{"formula": "Si", "sg": "Fd-3m", "case": "interstitial K at the perfect screw dislocation, Burgers vector 1/2⟨110⟩, line along ⟨110⟩, core structure: glide set, reconstructed with a double period, one defect per 15.4 Å of line", "xc": "dielectric-dependent r2SCAN hybrid on r2SCAN geometries", "remark": "the same calculation in r2SCAN missed its lab check; the core shifts or is rebuilt, so it depends on the defects' spacing", "binding energy to the dislocation in charge state +1 (positive = attractive) [eV]": 5.02}
{"formula": "GaP (gallium phosphide)", "sg": "F-43m, cubic", "case": "Ni_Ga at the Ga core of the 30° Shockley partial dislocation, Burgers vector 1/6⟨112⟩, line along ⟨110⟩, glide plane (111), core structure: glide set, with its core atoms paired along the line, one defect per 15.4 Å of line", "xc": "HSE06 on r2SCAN geometries", "remark": "the same calculation in r2SCAN missed its lab check in Si", "dislocation binding energy with the Fermi level at the middle of the band gap, positive if attractive, defect charge -1 in the bulk and 0 at the dislocation core [eV]": 0.43, "binding energy to the dislocation in charge state 0 (positive = attractive) [eV]": 1.17, "binding energy to the dislocation in charge state -1 (positive = attractive) [eV]": -0.07}
{"formula": "SiC (silicon carbide)", "sg": "F-43m, cubic", "case": "substitutional S on the C site at a perfect screw dislocation, Burgers vector 1/2⟨110⟩, line along ⟨110⟩, core structure: glide set, reconstructed with a double period, one defect per 12.3 Å of line", "xc": "r²SCAN", "remark": "this method missed its lab check in Si", "binding energy to the dislocation in charge state +2 (positive = attractive) [eV]": 0.85}
{"formula": "GaAs", "sg": "F-43m", "case": "interstitial Li at the As core of the Lomer edge dislocation, Burgers vector 1/2⟨110⟩, line along ⟨110⟩, glide plane (001), core structure: 5/7 ring, one defect per 16.0 Å of line", "xc": "r²SCAN", "remark": "this method missed its lab check in Si; may be much too strong, as the cell's other dislocations add to the shear; only the best place tried, as it's hardly bound or is repelled; the clean dislocation would itself be charged; includes the potential of a charged line, which depends on the cell; the crystal between the cell's cores is strongly sheared", "binding energy to the dislocation in charge state +1 (positive = attractive) [eV]": -0.01}
{"formula": "Au", "sg": "Fm-3m", "case": "interstitial C at the 1/2⟨110⟩ 60° dislocation, Burgers vector 1/2⟨110⟩, line along ⟨110⟩, glide plane (111), one defect per 8.7 Å of line", "xc": "GGA-PBEsol", "remark": "the same calculation in r2SCAN missed its lab check in other metals", "dislocation binding energy Eb (Eb > 0 means attraction) [eV]": 0.53}
{"formula": "AlN", "sg": "P63mc", "case": "Fe on Al's site at the perfect basal screw dislocation, Burgers vector 1/3⟨11-20⟩, line along ⟨11-20⟩, core structure: shuffle set, in the middle of a six-membered ring, one defect per 12.4 Å of line", "xc": "HSE06 on r2SCAN geometries", "remark": "the same calculation in r2SCAN missed its lab check in Si", "dislocation binding energy with the Fermi level at the middle of the band gap, positive if attractive, defect charge 0 in the bulk and -1 at the dislocation core [eV]": 0.68, "binding energy to the dislocation in charge state +1 (positive = attractive) [eV]": 1.01, "binding energy to the dislocation in charge state 0 (positive = attractive) [eV]": 0.52, "binding energy to the dislocation in charge state -1 (positive = attractive) [eV]": 1.24, "binding energy to the dislocation in charge state -2 (positive = attractive) [eV]": 1.82}
{"formula": "C (carbon)", "sg": "Fd-3m, cubic", "case": "substitutional Ge on the C site at the Lomer dislocation core, Burgers vector 1/2⟨110⟩, line along ⟨110⟩, glide plane (001), core structure: 5/7 ring, one defect per 10.1 Å of line", "xc": "r²SCAN", "remark": "this method missed its lab check in Si; the crystal between the cell's cores is strongly sheared", "segregation energy to the dislocation with EF at VBM + 0.05 eV, sign chosen so that positive means attraction [eV]": 5.52, "segregation energy to the dislocation with EF at VBM + 3.5 eV, sign chosen so that positive means attraction [eV]": 5.52}
{"formula": "GaN (gallium nitride)", "sg": "P6_3mc, hexagonal", "case": "Li interstitial at a perfect basal screw dislocation, Burgers vector 1/3⟨11-20⟩, line along ⟨11-20⟩, core structure: shuffle set, in the middle of a six-membered ring, one defect per 12.7 Å of line", "xc": "HSE06 on r2SCAN geometries", "remark": "the same calculation in r2SCAN missed its lab check in Si", "segregation energy to the dislocation with EF at VBM + 0.16 eV, sign chosen so that positive means attraction [eV]": 0.18, "segregation energy to the dislocation with EF at VBM + 2.98 eV, sign chosen so that positive means attraction [eV]": 1.47}
{"formula": "InP (indium phosphide)", "sg": "F-43m, cubic", "case": "Mg_In at the In core of the 30° Shockley partial dislocation, Burgers vector 1/6⟨112⟩, line along ⟨110⟩, glide plane (111), core structure: glide set, with its core atoms paired along the line, one defect per 16.7 Å of line", "xc": "dielectric-dependent r2SCAN hybrid on r2SCAN geometries", "remark": "the same calculation in r2SCAN missed its lab check in Si; includes the potential of a charged line, which depends on the cell", "binding energy of the defect to the dislocation, positive for attraction, Fermi level 65% of the way from VBM to CBM, charge state +1 at the core vs -1 in the bulk [eV]": 0.37}
{"formula": "AlAs", "sg": "F-43m", "case": "O on As's site at the Al core of the 30° Shockley partial, Burgers vector 1/6⟨112⟩, line along ⟨110⟩, glide plane (111), core structure: glide set, with its core atoms paired along the line, one defect per 16.1 Å of line", "xc": "dielectric-dependent r2SCAN hybrid on r2SCAN geometries", "remark": "the same calculation in r2SCAN missed its lab check in Si; includes the potential of a charged line, which depends on the cell", "binding energy to the dislocation in charge state +1 (positive = attractive) [eV]": 1.13}
{"formula": "ZnS (zinc sulfide)", "sg": "F-43m, cubic", "case": "Zn-site Mg at the 30° S-core Shockley partial, Burgers vector 1/6⟨112⟩, line along ⟨110⟩, glide plane (111), core structure: glide set, unreconstructed, one defect per 15.2 Å of line", "xc": "dielectric-dependent r2SCAN hybrid on r2SCAN geometries", "remark": "the same calculation in r2SCAN missed its lab check in Si", "binding energy to the dislocation in charge state 0 (positive = attractive) [eV]": 0.19}
{"formula": "ZnSe (zinc selenide)", "sg": "F-43m, cubic", "case": "substitutional Na on the Zn site at a perfect screw dislocation, b = 1/2⟨110⟩, line direction ⟨110⟩, lowest-energy core structure found, one defect per 16.0 Å of line", "xc": "HSE06 on r2SCAN geometries", "remark": "the same calculation in r2SCAN missed its lab check in Si; the core shifts or is rebuilt, so it depends on the defects' spacing", "segregation energy to the dislocation with EF at VBM + 0.13 eV, sign chosen so that positive means attraction [eV]": 2.15, "segregation energy to the dislocation with EF at VBM + 2.31 eV, sign chosen so that positive means attraction [eV]": 0.97}
{"formula": "ZnTe (zinc telluride)", "sg": "F-43m, cubic", "case": "Te-site Cl at the 30° Zn-core Shockley partial, Burgers vector 1/6⟨112⟩, line along ⟨110⟩, glide plane (111), core structure: glide set, unreconstructed, one defect per 17.3 Å of line", "xc": "HSE06 on r2SCAN geometries", "remark": "the same calculation in r2SCAN missed its lab check in Si; includes the potential of a charged line, which depends on the cell", "dislocation binding energy with the Fermi level at the middle of the band gap, positive if attractive, defect charge +1 in the bulk and -1 at the dislocation core [eV]": 0.22, "binding energy to the dislocation in charge state +1 (positive = attractive) [eV]": -0.11, "binding energy to the dislocation in charge state -1 (positive = attractive) [eV]": 1.57}
{"formula": "CdTe (cadmium telluride)", "sg": "F-43m, cubic", "case": "S_Te at the Te core of the 30° Shockley partial dislocation, Burgers vector 1/6⟨112⟩, line direction ⟨110⟩, glide plane (111), lowest-energy core found, one defect per 18.5 Å of line", "xc": "HSE06 on r2SCAN geometries", "remark": "the same calculation in r2SCAN missed its lab check in Si", "binding energy to the dislocation in charge state 0 (positive = attractive) [eV]": 0.16}
{"formula": "GaSb (gallium antimonide)", "sg": "F-43m, cubic", "case": "P_Sb at the Sb core of the 90° Shockley partial dislocation, Burgers vector 1/6⟨112⟩, line along ⟨110⟩, glide plane (111), core structure: glide set, with the double-period reconstruction, one defect per 17.3 Å of line", "xc": "r²SCAN", "remark": "this method missed its lab check in Si", "segregation energy to the dislocation with EF at VBM + 0.07 eV, sign chosen so that positive means attraction [eV]": 0.39, "segregation energy to the dislocation with EF at VBM + 0.35 eV, sign chosen so that positive means attraction [eV]": 0.39}
{"formula": "Ge (germanium)", "sg": "Fd-3m, cubic", "case": "interstitial chlorine atom at a pure-edge Lomer dislocation, Burgers vector 1/2⟨110⟩, line along ⟨110⟩, glide plane (001), core structure: 5/7 ring, one defect per 16.1 Å of line", "xc": "r²SCAN", "remark": "this method missed its lab check in Si; the clean dislocation would itself be charged; the crystal between the cell's cores is strongly sheared", "binding energy to the dislocation in charge state +1 (positive = attractive) [eV]": 2.33}